Simulation summary

Ga10 La2 Ni1 (I4/mmm, tetragonal); DFT-PBEsol; formation energy per atom: -0.52 eV per atom
FeCo2SiGe (Pmma); DFT-PBEsol; formation energy per atom: -0.32 eV per atom
MgVGe (P4/nmm); AM05 (remark: doubtful: it includes the strain energy of another functional's geometry); formation energy per atom: -0.25 eV per atom
Al1 Ga2 Mg3 (Ibam, orthorhombic); DFT (LDA) (remark: doubtful: it includes the strain energy of another functional's geometry); formation energy per atom: -0.11 eV per atom